4H-SiC, Ti_i center, 4H, q = +2, S = 2/2 by PBEsol (remark: from a small supercell, whose images affect the defect strongly) → distance from Ti to C (the 3 nearest C) 2.08 Å, distance from Ti to Si (the 3 nearest Si) 2.23 Å, distance from Ti to C (the 4th to 6th nearest C) 2.35 Å, distance from Ti to Si (the 4th to 6th nearest Si) 2.50 Å
aluminum nitride AlN, Hg_Al center, charge 0, spin 1/2, about C3v symmetry, nucleus: Al with 4 N at 1.87 to 1.89 Å, 1.89 Å from the atom with the most spin, mean of 3 alike by PBEsol on HSE06 geometries → quadrupole coupling eQVzz/h of ²⁷Al 4.22 MHz, net spin on the atom (in its Voronoi cell) 0.000 electrons
RuF5* + AlH3* → AlH3F* + RuF4* on RuAl(110) (Al/Ru termination) by r2SCAN+rVV10//rev-vdW-DF2 (remark: the same calculation in rev-vdW-DF2 missed its lab check; a lower minimum lies just before the saddle; the slab's lower magnetic state isn't used; the top lies below the separated reactants or products) → activation barrier from the separately adsorbed reactants -0.13 eV
α-cristobalite SiO2(101) with 4.9 single silanols per nm², band of the Hf-N stretch of N bonded to two C and Hf (mixed with the torsion of CH3 bonded to C; the 3rd highest in wavenumber of 3 such; 2 modes per cell) at the reacting site after the step O-H* + Hf(NEtMe)4 → O-Hf(NEtMe)3* + HNEtMe, 1.6 nm² cell by r2SCAN+rVV10 (remark: the product may have lower forms; less sure, as it couples to atoms that were held) → share of the named motion in the band 35 %
adlayer of vtms on Al/Cu-terminated η2-CuAl(001) (axes b < c < a), 1.48 nm² cell, vtms: vinyltrimethylsilane, SiC5H12 by RPBE//rev-vdW-DF2 (remark: not checked against measurements; the surface itself rearranges; a forced packing, past saturation) → mean adsorption energy per adsorbate (negative if bound) (3.4 per nm²) 0.87 eV
monoclinic Ga2O3, (Hf_Ga–Zn_Ga) defect complex, charge +1, spin 1/2, on the Ga site with 4 O at a mean 1.84 Å and the Ga site with 6 O at a mean 2.00 Å, about C1 symmetry, nucleus: Ga with 6 O at 1.92 to 2.06 Å, 2.02 Å from the atom with the most spin by r2SCAN on HSE06 geometries (remark: the isotropic part lacks core polarization; in a test radical the isotropic part was over 25% off the all-electron value) → isotropic ⁶⁹Ga hyperfine coupling a -49.9 MHz, axial ⁶⁹Ga hyperfine coupling b (A∥ = a + 2b) -0.33 MHz
gas-phase ligand exchange MoO2I2 + Al(N(CH3)2)3 → MoO2(N(CH3)2)I + Al(N(CH3)2)2I by ωB97M-V//ωB97X-D3(BJ) (remark: not checked against measurements) → reaction enthalpy at 298 K -63.0 kJ/mol, Gibbs energy of reaction at 100 °C and 1 bar -70.2 kJ/mol, Gibbs energy of reaction at 200 °C and 1 bar -72.0 kJ/mol, Gibbs energy of reaction at 300 °C and 1 bar -73.7 kJ/mol, Gibbs energy of reaction at 400 °C and 1 bar -75.5 kJ/mol
clean (111) surface of iridium, C atom (bonded to 2 H, N and C; C-N 1.47 Å, C-C 1.52 Å; one of 3 alike) of intact adsorbed Zr(NEtMe)4, surface coverage 0.63 nm⁻² by r2SCAN+rVV10 → shortest bond length C-H 1.10 Å, longest bond length C-H 1.12 Å, height above the adsorbate-free surface's top heavy atom 2.7 Å